DFT results

r²SCAN+rVV10 predicts that CaIrCl6 (C2/m) has an electron effective mass m_n* (density of states) of 10 m_0, a N_C (300 K) of 8.1e+20 cm^-3, an energy difference from the first conduction band to the next with the same spin of 1.82 eV, an effective mass of a hole (m*_h) of 17 m_0, a m*_DOS,h of 9.5 m_0 and an effective density of states in the valence band at 300 K of 7.3e+20 cm^-3.
r²SCAN+rVV10 gives Hg4CdAs2I4 (P21) an electron effective mass m_n* (density of states) of 0.13 m_0, a N_C (300 K) of 1.2e+18 cm^-3, a ΔE to next CB of 1.42 eV, an effective mass of a hole (m*_h) of 2.5 m_0, a m*_DOS,h of 2.6 m_0 and an effective density of states in the valence band at 300 K of 1.1e+20 cm^-3.
r2SCAN predicts that phenakite-type lithium molybdate has an electron effective mass m_n* (density of states) of 19 m_0, a N_C (300 K) of 2.1e+21 cm^-3, a ΔE to next CB of 0.00 eV, an effective mass of a hole (m*_h) of 13 m_0, a m*_DOS,h of 12 m_0 and an effective density of states in the valence band at 300 K of 1.1e+21 cm^-3.
r²SCAN+rVV10 gives Na2In2SeS3 (C2) an electron effective mass m_n* (density of states) of 0.28 m_0, a N_C (300 K) of 3.7e+18 cm^-3, a ΔE to next CB of 1.56 eV, an effective mass of a hole (m*_h) of 0.87 m_0, a m*_DOS,h of 0.90 m_0 and an effective density of states in the valence band at 300 K of 2.1e+19 cm^-3.